| formula | case | theory | remark | result |
|---|---|---|---|---|
| single magnesium solute atom on a substitutional site 4.6 Å below the (10-10) surface of ruthenium | - | RPBE on rescaled rev-vdW-DF2 geometries | the same calculation in rev-vdW-DF2 missed its lab check on pure metals | ΔE_sub (Mg from Mg(s), Ru to Ru(s)) 0.61 eV |
| Si_Nb in NbSi2(10-12) (Si termination, depth 0.7 Å) | - | r²SCAN+rVV10 on rescaled rev-vdW-DF2 geometries | the same calculation in rev-vdW-DF2 missed its lab check on pure metals; metastable, as a structure with a displaced host atom lies lower | ΔE_sub (Si from Si(s), Nb to Nb(s)) 2.73 eV; ΔE_seg (this site minus the equivalent site at 4.1 Å depth) -1.71 eV |
| Si in place of one W atom 5.1 Å below the Si-terminated tetragonal WSi2(112) surface | - | RPBE on rescaled rev-vdW-DF2 geometries | the same calculation in rev-vdW-DF2 missed its lab check on pure metals | ΔE_sub (Si from Si(s), W to W(s)) 3.48 eV |
| C in place of one Al atom 4.9 Å below the Al/Sc-terminated Al3Sc(111) surface | C relaxes off the site | RPBE on rescaled rev-vdW-DF2 geometries | the same calculation in rev-vdW-DF2 missed its lab check on pure metals | substitutional incorporation energy (C supplied by gaseous CH4 minus 2 H2, displaced Al going to crystalline Al) 3.56 eV |
| Cl in place of one N atom in the top plane of the N-terminated ε-TaN(10-11) surface | Cl relaxes off the site | RPBE on rescaled rev-vdW-DF2 geometries | the same calculation in rev-vdW-DF2 missed its lab check on pure metals; metastable, as the impurity lies lower away from the site | substitution energy (Cl taken from gaseous HCl minus ½ H2, N returned to gaseous NH3 minus 3/2 H2) 0.00 eV; ΔE_seg (this site minus the equivalent site at 4.8 Å depth) -5.77 eV |
| Ag substituted at the Ta position in non-crystalline Ta36Si14N50 | mean over sites | PBEsol on r²SCAN geometries | not checked against measurements; a learned potential made the glass; only 1 site gave a value | substitutional energy with respect to bulk silver and bulk tantalum 2.81 eV |
| Si substituting for one Pd atom in the first layer of the Pd(100) surface | - | RPBE on rescaled rev-vdW-DF2 geometries | the same calculation in rev-vdW-DF2 missed its lab check on pure metals | ΔE_sub (Si from Si(s), Pd to Pd(s)) -2.19 eV; ΔE_seg (this site minus the equivalent site at 3.9 Å depth) -0.33 eV |
| Al-terminated Al3Ti(110) surface with one Al atom at 1.1 Å depth replaced by Ga | - | r²SCAN+rVV10 on rescaled rev-vdW-DF2 geometries | the same calculation in rev-vdW-DF2 missed its lab check on pure metals | Ga-on-Al defect formation energy E_f (chemical potentials: gas-phase GaH3 − 3/2 H2 for Ga, elemental solid for Al) -1.61 eV; ΔE_seg (this site minus the equivalent site at 4.0 Å depth) 0.02 eV |